Relaxed structures from a DFT study of Cl on Se's site in free-standing monolayer WSe2 (2H) under 2% biaxial compression

They can include metastable forms and reference structures, such as a clean host or a free molecule. Learned potentials proposed many of the starting structures, and made any amorphous part.

A slab (ClSe71W36, charge +2, net moment 1 μB), relaxed in r2SCAN+rVV10:
108
Lattice="19.3992 0 0 -9.6996 16.8002 0 0 0 19" pbc="T T F"
Se -0.001 1.866 7.798
Se 3.234 1.876 7.805
Se 6.465 1.868 7.817
Se 9.698 1.869 7.817
Se 12.935 1.87 7.814
Se 16.167 1.873 7.802
Se -1.623 4.663 7.803
Se 1.625 4.66 7.802
Se 4.85 4.667 7.816
Se 8.085 4.669 7.819
Se 11.317 4.666 7.817
Se 14.547 4.667 7.818
Se -3.235 7.463 7.813
Se -0.002 7.461 7.815
Se 3.238 7.464 7.818
Se 6.469 7.464 7.818
Se 9.698 7.467 7.819
Se 12.933 7.467 7.818
Se -4.853 10.265 7.817
Se -1.615 10.265 7.816
Se 1.619 10.262 7.814
Se 4.85 10.266 7.818
Se 8.085 10.267 7.818
Se 11.316 10.264 7.82
Se -6.468 13.067 7.816
Se -3.235 13.065 7.816
Se -0.001 13.067 7.815
Se 3.236 13.067 7.814
Se 6.471 13.063 7.817
Se 9.699 13.066 7.817
Se -8.09 15.86 7.805
Se -4.855 15.868 7.812
Se -1.617 15.87 7.816
Se 1.619 15.866 7.815
Se 4.853 15.869 7.816
Se 8.092 15.862 7.802
W 3.22 0.008 9.498
W 6.46 -0.001 9.505
W 9.702 0.002 9.506
W 12.934 0.007 9.505
W 16.184 0.006 9.498
W 1.621 2.803 9.484
W 4.848 2.802 9.508
W 8.08 2.802 9.508
W 11.319 2.798 9.508
W 14.556 2.796 9.507
W 17.774 2.804 9.483
W -3.23 5.596 9.507
W 0.004 5.581 9.498
W 3.229 5.594 9.508
W 6.464 5.597 9.51
W 9.704 5.6 9.51
W 12.93 5.602 9.509
W -4.846 8.397 9.508
W -1.621 8.395 9.505
W 1.616 8.394 9.505
W 4.855 8.398 9.509
W 8.082 8.402 9.511
W 11.316 8.396 9.51
W -6.468 11.202 9.509
W -3.235 11.196 9.506
W 0.005 11.198 9.505
W 3.232 11.201 9.507
W 6.468 11.196 9.509
W 9.701 11.201 9.51
W -4.852 14.004 9.505
W -1.619 14.003 9.505
W 1.618 13.997 9.505
W 4.855 14 9.505
W 8.085 14.008 9.508
W 11.314 14 9.509
W 9.699 16.792 9.485
Cl -0.003 1.867 11.064
Se 3.224 1.869 11.191
Se 6.464 1.865 11.198
Se 9.699 1.867 11.198
Se 12.936 1.867 11.199
Se 16.177 1.866 11.193
Se -1.612 4.657 11.192
Se 1.613 4.655 11.195
Se 4.848 4.666 11.202
Se 8.084 4.667 11.2
Se 11.318 4.664 11.201
Se 14.549 4.666 11.197
Se -3.232 7.463 11.2
Se -0.002 7.454 11.19
Se 3.234 7.465 11.196
Se 6.467 7.464 11.202
Se 9.699 7.467 11.202
Se 12.935 7.467 11.201
Se -4.851 10.266 11.199
Se -1.614 10.264 11.195
Se 1.617 10.261 11.197
Se 4.848 10.267 11.199
Se 8.084 10.268 11.202
Se 11.317 10.265 11.2
Se -6.465 13.069 11.199
Se -3.235 13.066 11.195
Se -0.001 13.066 11.195
Se 3.236 13.069 11.197
Se 6.468 13.066 11.197
Se 9.698 13.068 11.201
Se -8.089 15.873 11.191
Se -4.86 15.872 11.194
Se -1.618 15.869 11.196
Se 1.62 15.865 11.195
Se 4.859 15.873 11.189
Se 8.091 15.876 11.195

A slab (ClSe71W36, charge +1), relaxed in r2SCAN+rVV10:
108
Lattice="19.3992 0 0 -9.6996 16.8002 0 0 0 19" pbc="T T F"
Se 0 1.866 7.798
Se 3.234 1.875 7.805
Se 6.467 1.869 7.818
Se 9.7 1.868 7.819
Se 12.933 1.869 7.818
Se 16.165 1.875 7.806
Se -1.625 4.663 7.805
Se 1.625 4.663 7.805
Se 4.852 4.668 7.819
Se 8.084 4.668 7.821
Se 11.316 4.668 7.821
Se 14.548 4.667 7.82
Se -3.235 7.465 7.818
Se 0.001 7.463 7.816
Se 3.237 7.465 7.818
Se 6.469 7.466 7.821
Se 9.7 7.466 7.822
Se 12.932 7.466 7.821
Se -4.851 10.265 7.819
Se -1.617 10.265 7.817
Se 1.618 10.265 7.817
Se 4.852 10.265 7.82
Se 8.084 10.265 7.821
Se 11.315 10.265 7.821
Se -6.469 13.064 7.818
Se -3.234 13.066 7.817
Se 0.001 13.066 7.817
Se 3.236 13.066 7.817
Se 6.47 13.064 7.819
Se 9.7 13.064 7.82
Se -8.09 15.861 7.806
Se -4.852 15.868 7.816
Se -1.617 15.868 7.817
Se 1.618 15.868 7.817
Se 4.853 15.867 7.817
Se 8.09 15.86 7.806
W 3.219 0.008 9.498
W 6.464 0.002 9.505
W 9.7 0.001 9.507
W 12.936 0.002 9.506
W 16.181 0.008 9.499
W 1.622 2.803 9.484
W 4.846 2.8 9.508
W 8.082 2.801 9.509
W 11.318 2.801 9.509
W 14.553 2.799 9.509
W 17.777 2.803 9.484
W -3.231 5.597 9.509
W 0 5.583 9.498
W 3.231 5.596 9.509
W 6.467 5.6 9.511
W 9.7 5.6 9.512
W 12.933 5.6 9.511
W -4.85 8.398 9.509
W -1.617 8.395 9.506
W 1.618 8.395 9.506
W 4.851 8.398 9.51
W 8.084 8.399 9.512
W 11.317 8.399 9.512
W -6.468 11.2 9.509
W -3.233 11.199 9.507
W 0.001 11.198 9.506
W 3.235 11.199 9.508
W 6.469 11.199 9.51
W 9.7 11.199 9.511
W -8.084 14.003 9.509
W -4.854 14.001 9.506
W -1.618 14.001 9.506
W 1.619 14 9.506
W 4.855 14 9.507
W 8.085 14.003 9.509
W 9.7 16.793 9.484
Cl -0.001 1.866 11.064
Se 3.224 1.868 11.191
Se 6.465 1.866 11.197
Se 9.7 1.866 11.198
Se 12.934 1.866 11.198
Se 16.176 1.867 11.192
Se -1.613 4.657 11.192
Se 1.613 4.657 11.191
Se 4.85 4.666 11.199
Se 8.083 4.666 11.201
Se 11.317 4.666 11.201
Se 14.55 4.666 11.199
Se -3.232 7.465 11.198
Se 0 7.456 11.191
Se 3.233 7.465 11.198
Se 6.467 7.466 11.201
Se 9.701 7.466 11.202
Se 12.934 7.466 11.201
Se -4.849 10.266 11.198
Se -1.616 10.264 11.196
Se 1.617 10.264 11.196
Se 4.85 10.266 11.199
Se 8.083 10.266 11.202
Se 11.317 10.267 11.201
Se -6.467 13.068 11.197
Se -3.235 13.068 11.195
Se 0 13.066 11.195
Se 3.235 13.068 11.196
Se 6.468 13.067 11.198
Se 9.7 13.066 11.2
Se -8.089 15.875 11.191
Se -4.859 15.872 11.19
Se -1.619 15.867 11.196
Se 1.619 15.867 11.196
Se 4.86 15.872 11.191
Se 8.09 15.874 11.192

A slab (ClSe71W36, net moment 1 μB), relaxed in r2SCAN+rVV10:
108
Lattice="19.3992 0 0 -9.6996 16.8002 0 0 0 19" pbc="T T F"
Se 0.001 1.866 7.734
Se 4.855 4.669 7.849
Se 14.546 4.669 7.849
Se 0 7.456 7.846
Se 0.001 13.066 7.849
Se 9.7 13.061 7.848
Se -4.858 15.871 7.845
Se 4.859 15.871 7.846
Se 3.216 1.884 7.852
Se 6.462 1.869 7.851
Se 9.7 1.869 7.854
Se 12.939 1.869 7.851
Se 16.184 1.883 7.852
Se -1.623 4.643 7.852
Se 1.623 4.643 7.851
Se 8.084 4.668 7.855
Se 11.316 4.668 7.855
Se -3.233 7.46 7.851
Se 3.234 7.46 7.851
Se 6.469 7.465 7.855
Se 9.7 7.466 7.855
Se 12.932 7.465 7.855
Se -4.852 10.265 7.854
Se -1.617 10.263 7.851
Se 1.618 10.263 7.851
Se 4.853 10.265 7.854
Se 8.085 10.265 7.855
Se 11.315 10.265 7.855
Se -6.471 13.069 7.85
Se -3.236 13.067 7.851
Se 3.237 13.067 7.851
Se 6.472 13.069 7.85
Se -8.106 15.872 7.851
Se -1.618 15.869 7.851
Se 1.619 15.869 7.851
Se 8.107 15.873 7.851
W 3.221 0.006 9.531
W 6.458 0.001 9.538
W 9.7 0.001 9.54
W 12.942 0.001 9.539
W 16.18 0.007 9.531
W 0.001 0.09 9.514
W -1.536 2.754 9.515
W 1.537 2.755 9.515
W 4.851 2.812 9.541
W 8.08 2.799 9.543
W 11.32 2.799 9.543
W 14.549 2.812 9.542
W 0 5.585 9.531
W 3.245 5.593 9.542
W 6.466 5.599 9.544
W 9.7 5.6 9.545
W 12.934 5.599 9.545
W 16.155 5.594 9.542
W -4.848 8.396 9.543
W -1.613 8.391 9.539
W 1.614 8.391 9.539
W 4.849 8.396 9.543
W 8.084 8.399 9.545
W 11.316 8.399 9.545
W -6.468 11.203 9.542
W -3.234 11.199 9.54
W 0 11.199 9.538
W 3.235 11.199 9.54
W 6.469 11.203 9.542
W 9.7 11.2 9.544
W -4.855 14.006 9.538
W -1.617 14 9.538
W 1.618 14 9.538
W 4.856 14.006 9.538
W 8.094 13.992 9.541
W 11.305 13.992 9.541
Se 3.206 1.872 11.214
Se 6.459 1.865 11.231
Se 9.7 1.866 11.23
Se 12.941 1.865 11.231
Se 16.194 1.872 11.215
Se -1.608 4.64 11.215
Se 1.609 4.64 11.216
Se 4.852 4.667 11.238
Se 8.083 4.666 11.234
Se 11.317 4.666 11.234
Se 14.548 4.667 11.238
Se 0 7.449 11.226
Se -3.228 7.46 11.231
Se 3.229 7.46 11.231
Se 6.466 7.466 11.234
Se 9.7 7.466 11.236
Se 12.934 7.466 11.234
Se -4.849 10.266 11.23
Se -1.616 10.262 11.227
Se 1.616 10.262 11.227
Se 4.85 10.266 11.23
Se 8.084 10.267 11.234
Se 11.317 10.267 11.234
Se -6.469 13.073 11.23
Se -3.236 13.069 11.226
Se 0 13.066 11.228
Se 3.237 13.069 11.227
Se 6.47 13.073 11.23
Se 9.7 13.064 11.237
Se -8.101 15.886 11.215
Se -4.864 15.875 11.225
Se -1.62 15.868 11.227
Se 1.621 15.868 11.227
Se 4.865 15.875 11.226
Se 8.103 15.886 11.214
Cl 0.001 1.865 11.266

A slab (ClSe71W36, net moment 1 μB), relaxed in r2SCAN+rVV10:
108
Lattice="19.3992 0 0 -9.6996 16.8002 0 0 0 19" pbc="T T F"
Se 0.001 1.873 7.817
Se 3.221 1.886 7.829
Se 6.459 1.871 7.834
Se 9.7 1.869 7.833
Se 12.941 1.871 7.833
Se 16.179 1.885 7.828
Se -1.616 4.656 7.834
Se 1.618 4.655 7.834
Se 4.846 4.666 7.836
Se 8.081 4.665 7.833
Se 11.318 4.665 7.832
Se 14.555 4.666 7.835
Se -3.231 7.462 7.83
Se 0.001 7.459 7.833
Se 3.232 7.462 7.831
Se 6.465 7.462 7.829
Se 9.7 7.462 7.827
Se 12.935 7.462 7.829
Se -4.847 10.262 7.824
Se -1.615 10.263 7.827
Se 1.616 10.263 7.827
Se 4.848 10.262 7.824
Se 8.082 10.259 7.816
Se 11.318 10.259 7.816
Se -6.46 13.058 7.808
Se -3.231 13.067 7.821
Se 0 13.067 7.826
Se 3.232 13.067 7.821
Se 6.461 13.058 7.808
Se 9.7 13.058 7.806
Se -8.071 15.846 7.768
Se 8.072 15.846 7.768
Se -4.853 15.875 7.823
Se -1.616 15.87 7.826
Se 1.616 15.87 7.826
Se 4.854 15.875 7.822
W 9.7 16.762 9.414
W 3.207 0.006 9.498
W 6.465 -0.001 9.516
W 9.7 -0.001 9.519
W 12.935 -0.001 9.515
W 16.194 0.006 9.497
W -1.603 2.806 9.526
W 1.604 2.805 9.527
W 4.84 2.802 9.526
W 8.08 2.8 9.522
W 11.32 2.8 9.521
W 14.56 2.802 9.525
W -3.228 5.599 9.525
W 0 5.589 9.526
W 3.229 5.599 9.526
W 6.465 5.599 9.522
W 9.7 5.599 9.52
W 12.935 5.599 9.522
W -4.849 8.399 9.517
W -1.617 8.397 9.519
W 1.618 8.398 9.519
W 4.85 8.399 9.517
W 8.083 8.399 9.514
W 11.317 8.399 9.514
W -3.233 11.201 9.512
W 0 11.199 9.515
W 3.234 11.201 9.512
W 6.47 11.2 9.507
W 9.7 11.195 9.502
W 12.93 11.2 9.507
W -8.078 14 9.488
W -4.854 13.999 9.504
W -1.618 14.002 9.513
W 1.619 14.002 9.513
W 4.855 13.999 9.504
W 8.079 14 9.488
Se 3.222 1.857 11.208
Se 6.462 1.863 11.208
Se 9.7 1.865 11.208
Se 12.938 1.862 11.208
Se 16.177 1.857 11.207
Cl 0.001 1.995 11.232
Se -1.616 4.668 11.22
Se 1.617 4.668 11.22
Se 4.849 4.668 11.216
Se 8.083 4.666 11.211
Se 11.317 4.666 11.21
Se 14.551 4.668 11.215
Se -3.234 7.471 11.211
Se 0 7.465 11.21
Se 3.235 7.471 11.211
Se 6.468 7.47 11.207
Se 9.7 7.469 11.205
Se 12.933 7.47 11.207
Se -4.853 10.271 11.2
Se -1.617 10.269 11.204
Se 1.618 10.269 11.204
Se 4.854 10.272 11.2
Se 8.086 10.27 11.199
Se 11.314 10.27 11.199
Se -6.475 13.073 11.192
Se -3.239 13.071 11.199
Se 0.001 13.069 11.202
Se 3.24 13.071 11.198
Se 6.476 13.073 11.191
Se 9.7 13.072 11.176
Se -8.115 15.88 11.173
Se -4.871 15.869 11.188
Se -1.619 15.865 11.207
Se 1.62 15.865 11.207
Se 4.872 15.87 11.187
Se 8.116 15.88 11.173

A slab (ClSe71W36, net moment 1 μB), relaxed in r2SCAN+rVV10:
108
Lattice="19.3992 0 0 -9.6996 16.8002 0 0 0 19" pbc="T T F"
Se 0.002 1.864 7.734
Se 4.855 4.668 7.849
Se 14.545 4.669 7.849
Se 0 7.456 7.846
Se 0.001 13.066 7.85
Se 9.7 13.061 7.849
Se -4.858 15.871 7.847
Se 4.859 15.871 7.846
Se 3.216 1.884 7.853
Se 6.462 1.869 7.851
Se 9.7 1.869 7.855
Se 12.938 1.869 7.851
Se 16.184 1.884 7.853
Se -1.623 4.642 7.852
Se 1.623 4.642 7.852
Se 8.084 4.668 7.856
Se 11.316 4.668 7.855
Se -3.233 7.46 7.851
Se 3.234 7.459 7.852
Se 6.469 7.465 7.856
Se 9.7 7.466 7.856
Se 12.931 7.466 7.855
Se -4.852 10.264 7.855
Se -1.617 10.263 7.852
Se 1.618 10.263 7.852
Se 4.853 10.265 7.855
Se 8.085 10.265 7.856
Se 11.315 10.265 7.856
Se -6.471 13.069 7.852
Se -3.236 13.067 7.852
Se 3.237 13.067 7.852
Se 6.473 13.069 7.852
Se -8.106 15.873 7.853
Se -1.618 15.868 7.852
Se 1.619 15.869 7.852
Se 8.106 15.873 7.852
W 3.221 0.007 9.532
W 6.458 0.001 9.539
W 9.7 0.001 9.541
W 12.942 0.001 9.539
W 16.179 0.007 9.532
W 0 0.09 9.517
W -1.534 2.753 9.515
W 1.536 2.754 9.516
W 4.852 2.812 9.542
W 8.08 2.799 9.543
W 11.32 2.799 9.543
W 14.548 2.813 9.542
W 0 5.584 9.531
W 3.245 5.592 9.542
W 6.466 5.599 9.545
W 9.7 5.6 9.546
W 12.933 5.599 9.545
W 16.154 5.593 9.542
W -4.848 8.396 9.543
W -1.613 8.391 9.539
W 1.614 8.391 9.539
W 4.849 8.396 9.543
W 8.084 8.399 9.546
W 11.316 8.399 9.546
W -6.468 11.202 9.543
W -3.234 11.198 9.541
W 0.001 11.199 9.539
W 3.235 11.198 9.541
W 6.469 11.202 9.543
W 9.7 11.2 9.545
W -4.855 14.006 9.539
W -1.616 14 9.539
W 1.618 14 9.539
W 4.856 14.007 9.539
W 8.095 13.993 9.542
W 11.306 13.993 9.542
Se 3.206 1.873 11.215
Se 6.46 1.865 11.232
Se 9.7 1.866 11.231
Se 12.941 1.865 11.232
Se 16.194 1.873 11.215
Se -1.608 4.639 11.215
Se 1.608 4.64 11.216
Se 4.852 4.667 11.238
Se 8.083 4.666 11.235
Se 11.317 4.666 11.235
Se 14.548 4.667 11.238
Se 0 7.448 11.226
Se -3.228 7.46 11.231
Se 3.229 7.46 11.231
Se 6.466 7.466 11.235
Se 9.7 7.466 11.236
Se 12.934 7.466 11.235
Se -4.849 10.266 11.231
Se -1.615 10.262 11.227
Se 1.616 10.262 11.227
Se 4.85 10.266 11.231
Se 8.083 10.267 11.235
Se 11.317 10.267 11.235
Se -6.469 13.073 11.231
Se -3.236 13.068 11.227
Se 0.001 13.066 11.228
Se 3.237 13.069 11.227
Se 6.47 13.073 11.231
Se 9.7 13.065 11.239
Se -8.101 15.886 11.216
Se -4.864 15.875 11.227
Se -1.62 15.867 11.227
Se 1.621 15.868 11.227
Se 4.865 15.875 11.226
Se 8.101 15.887 11.217
Cl 0.003 1.861 11.266

A slab (ClSe71W36, net moment 1 μB), relaxed in HSE06:
108
Lattice="19.3288 0 0 -9.6644 16.7392 0 0 0 19" pbc="T T F"
Se -8.027 15.786 7.746
Se 8.027 15.785 7.745
Se 0 1.865 7.813
Se 3.205 1.882 7.826
Se 6.435 1.864 7.824
Se 9.665 1.862 7.823
Se 12.894 1.864 7.824
Se 16.124 1.882 7.825
Se -1.611 4.635 7.833
Se 1.611 4.635 7.834
Se 4.828 4.648 7.825
Se 8.052 4.648 7.822
Se 11.277 4.648 7.822
Se 14.501 4.648 7.825
Se -3.219 7.434 7.819
Se 0 7.431 7.822
Se 3.22 7.434 7.819
Se 6.441 7.434 7.817
Se 9.665 7.434 7.815
Se 12.888 7.434 7.816
Se -4.829 10.224 7.81
Se -1.609 10.226 7.814
Se 1.61 10.225 7.814
Se 4.829 10.224 7.81
Se 8.051 10.221 7.803
Se 11.278 10.221 7.803
Se -6.434 13.008 7.793
Se -3.218 13.019 7.808
Se 0 13.02 7.813
Se 3.218 13.019 7.808
Se 6.434 13.008 7.793
Se 9.665 13.01 7.79
Se -4.832 15.817 7.811
Se -1.611 15.813 7.816
Se 1.611 15.813 7.816
Se 4.832 15.817 7.81
W 9.664 16.685 9.378
W 3.203 0.007 9.484
W 6.441 0 9.502
W 9.665 -0.001 9.504
W 12.889 0 9.502
W 16.126 0.007 9.483
W -1.593 2.791 9.524
W 1.593 2.791 9.525
W 4.824 2.792 9.514
W 8.051 2.79 9.508
W 11.278 2.79 9.508
W 14.505 2.792 9.514
W -3.221 5.581 9.512
W 0 5.574 9.515
W 3.221 5.581 9.512
W 6.442 5.579 9.508
W 9.665 5.578 9.505
W 12.888 5.579 9.507
W -4.831 8.369 9.5
W -1.61 8.368 9.504
W 1.611 8.368 9.504
W 4.832 8.368 9.501
W 8.053 8.368 9.497
W 11.276 8.368 9.497
W -6.444 11.158 9.489
W -3.221 11.16 9.496
W 0 11.159 9.498
W 3.222 11.16 9.495
W 6.444 11.158 9.489
W 9.665 11.154 9.482
W -8.047 13.949 9.466
W -4.836 13.947 9.487
W 4.836 13.947 9.487
W 8.047 13.949 9.466
W -1.612 13.95 9.498
W 1.612 13.95 9.498
Se -8.09 15.825 11.145
Se 8.089 15.825 11.145
Se 3.212 1.847 11.193
Se 16.117 1.847 11.192
Se 6.44 1.855 11.192
Se 9.665 1.858 11.191
Se 12.889 1.856 11.192
Se 8.054 4.65 11.192
Se 11.275 4.65 11.192
Se -1.616 4.66 11.201
Se 1.616 4.66 11.201
Se 4.833 4.652 11.199
Se 14.496 4.652 11.199
Se -3.223 7.447 11.191
Se 0 7.443 11.193
Se 3.224 7.447 11.192
Se 6.444 7.444 11.187
Se 9.665 7.443 11.185
Se 12.885 7.443 11.187
Se -4.836 10.234 11.18
Se -1.612 10.233 11.184
Se 1.613 10.233 11.184
Se 4.836 10.234 11.18
Se 8.057 10.234 11.176
Se 11.273 10.234 11.176
Se -6.453 13.026 11.169
Se -3.228 13.022 11.179
Se 0 13.02 11.183
Se 3.228 13.022 11.178
Se 6.453 13.025 11.169
Se 9.665 13.026 11.15
Se -4.851 15.809 11.171
Se -1.614 15.807 11.188
Se 1.615 15.807 11.188
Se 4.851 15.809 11.17
Cl 0 2.035 11.255

A slab (ClSe71W36, charge -1), relaxed in r2SCAN+rVV10:
108
Lattice="19.3992 0 0 -9.6996 16.8002 0 0 0 19" pbc="T T F"
Se 0.001 1.865 7.571
Se 3.196 1.9 7.823
Se 6.459 1.868 7.798
Se 9.7 1.869 7.807
Se 12.941 1.868 7.798
Se 16.205 1.9 7.824
Se -1.627 4.616 7.822
Se 1.629 4.616 7.822
Se 4.862 4.673 7.797
Se 8.085 4.667 7.809
Se 11.314 4.667 7.809
Se 14.538 4.673 7.797
Se 0.001 7.446 7.794
Se -3.23 7.458 7.798
Se 3.232 7.458 7.798
Se 6.469 7.467 7.809
Se 9.7 7.466 7.811
Se 12.931 7.467 7.809
Se -4.852 10.264 7.807
Se -1.617 10.26 7.804
Se 1.618 10.26 7.804
Se 4.853 10.264 7.808
Se 8.084 10.264 7.809
Se 11.317 10.264 7.809
Se -6.472 13.072 7.798
Se -3.239 13.069 7.805
Se 0 13.066 7.8
Se 3.239 13.068 7.805
Se 6.473 13.072 7.798
Se 9.7 13.052 7.798
Se -8.131 15.882 7.824
Se -4.867 15.876 7.795
Se -1.621 15.87 7.805
Se 1.622 15.87 7.805
Se 4.868 15.876 7.795
Se 8.132 15.882 7.824
W 3.219 0.008 9.482
W 6.451 0.002 9.489
W 9.7 0.001 9.491
W 12.948 0.002 9.489
W 16.181 0.008 9.482
W 0 0.2 9.466
W -1.441 2.7 9.463
W 1.443 2.7 9.463
W 4.866 2.826 9.492
W 8.076 2.795 9.495
W 11.324 2.795 9.495
W 14.534 2.826 9.492
W 0.001 5.582 9.481
W 3.265 5.599 9.492
W 6.469 5.6 9.497
W 9.7 5.599 9.499
W 12.931 5.6 9.497
W 16.136 5.599 9.491
W -4.842 8.395 9.495
W -1.611 8.385 9.489
W 1.612 8.385 9.489
W 4.844 8.395 9.495
W 8.083 8.399 9.499
W 11.317 8.399 9.499
W -6.466 11.208 9.495
W -3.235 11.198 9.491
W 0 11.198 9.489
W 3.236 11.198 9.491
W 6.467 11.208 9.495
W 9.7 11.197 9.497
W -4.859 14.011 9.489
W -1.617 14 9.489
W 1.618 14 9.489
W 4.86 14.011 9.49
W 8.099 13.972 9.492
W 11.301 13.972 9.492
Se 3.189 1.886 11.152
Se 6.455 1.863 11.186
Se 9.7 1.866 11.18
Se 12.945 1.863 11.186
Se 16.212 1.886 11.152
Se -1.61 4.617 11.152
Se 1.612 4.618 11.152
Se 4.857 4.67 11.192
Se 8.083 4.664 11.186
Se 11.317 4.664 11.186
Se 14.543 4.67 11.191
Se 0.001 7.439 11.177
Se -3.224 7.457 11.186
Se 3.225 7.457 11.186
Se 6.465 7.467 11.186
Se 9.7 7.466 11.188
Se 12.935 7.467 11.186
Se -4.849 10.266 11.18
Se -1.615 10.258 11.175
Se 1.616 10.258 11.175
Se 4.85 10.266 11.18
Se 8.082 10.267 11.186
Se 11.318 10.267 11.186
Se -6.469 13.078 11.187
Se -3.238 13.071 11.175
Se 0 13.066 11.177
Se 3.239 13.071 11.175
Se 6.47 13.078 11.187
Se 9.7 13.058 11.193
Se -8.121 15.895 11.152
Se -4.873 15.88 11.178
Se -1.623 15.868 11.175
Se 1.624 15.868 11.175
Se 4.873 15.88 11.178
Se 8.122 15.895 11.153
Cl 0.001 1.864 11.429

A slab (ClSe71W36, charge -1), relaxed in r2SCAN+rVV10:
108
Lattice="19.3992 0 0 -9.6996 16.8002 0 0 0 19" pbc="T T F"
Se 0.001 1.869 7.571
Se 3.195 1.902 7.823
Se 6.458 1.87 7.797
Se 9.7 1.871 7.806
Se 12.942 1.87 7.797
Se 16.205 1.902 7.823
Se -1.627 4.617 7.823
Se 1.628 4.617 7.823
Se 4.862 4.674 7.796
Se 8.085 4.668 7.807
Se 11.315 4.668 7.807
Se 14.538 4.674 7.796
Se 0 7.447 7.793
Se -3.23 7.459 7.797
Se 3.231 7.459 7.797
Se 6.468 7.469 7.807
Se 9.7 7.468 7.808
Se 12.932 7.469 7.807
Se -4.852 10.266 7.806
Se -1.617 10.261 7.803
Se 1.618 10.261 7.803
Se 4.853 10.266 7.805
Se 8.083 10.266 7.807
Se 11.317 10.266 7.807
Se -6.472 13.074 7.797
Se -3.239 13.07 7.803
Se 0 13.068 7.799
Se 3.24 13.07 7.803
Se 6.473 13.074 7.797
Se 9.7 13.054 7.796
Se -8.132 15.883 7.823
Se -4.867 15.878 7.793
Se -1.621 15.871 7.803
Se 1.622 15.872 7.803
Se 4.868 15.878 7.794
Se 8.133 15.883 7.823
W 3.219 0.009 9.481
W 6.452 0.003 9.488
W 9.7 0.003 9.489
W 12.949 0.003 9.488
W 16.181 0.009 9.481
W 0 0.203 9.464
W -1.443 2.7 9.465
W 1.444 2.701 9.465
W 4.865 2.828 9.491
W 8.076 2.797 9.493
W 11.324 2.797 9.493
W 14.535 2.828 9.491
W 0 5.584 9.481
W 3.265 5.601 9.491
W 6.468 5.602 9.495
W 9.7 5.601 9.497
W 12.932 5.602 9.495
W 16.135 5.601 9.491
W -4.842 8.396 9.493
W -1.611 8.386 9.488
W 1.612 8.386 9.488
W 4.843 8.396 9.493
W 8.083 8.401 9.497
W 11.317 8.401 9.497
W -6.466 11.209 9.493
W -3.234 11.2 9.489
W 0 11.2 9.487
W 3.235 11.2 9.489
W 6.467 11.209 9.493
W 9.7 11.199 9.495
W -4.859 14.013 9.488
W -1.617 14.001 9.487
W 1.618 14.001 9.487
W 4.86 14.013 9.488
W 8.099 13.974 9.491
W 11.301 13.974 9.491
Se 3.189 1.887 11.152
Se 6.455 1.865 11.185
Se 9.7 1.867 11.178
Se 12.945 1.865 11.185
Se 16.211 1.887 11.152
Se -1.611 4.619 11.152
Se 1.612 4.62 11.152
Se 4.857 4.671 11.191
Se 8.083 4.665 11.184
Se 11.317 4.666 11.184
Se 14.543 4.671 11.191
Se 0 7.441 11.177
Se -3.225 7.459 11.185
Se 3.225 7.459 11.185
Se 6.465 7.468 11.184
Se 9.7 7.467 11.186
Se 12.935 7.468 11.184
Se -4.849 10.268 11.178
Se -1.615 10.26 11.173
Se 1.616 10.26 11.173
Se 4.85 10.268 11.178
Se 8.082 10.268 11.184
Se 11.318 10.268 11.184
Se -6.469 13.079 11.185
Se -3.238 13.072 11.173
Se 0 13.068 11.176
Se 3.239 13.072 11.173
Se 6.47 13.079 11.185
Se 9.7 13.059 11.191
Se -8.123 15.897 11.151
Se -4.873 15.881 11.177
Se -1.623 15.87 11.173
Se 1.624 15.87 11.173
Se 4.874 15.881 11.177
Se 8.123 15.897 11.151
Cl 0.001 1.868 11.429
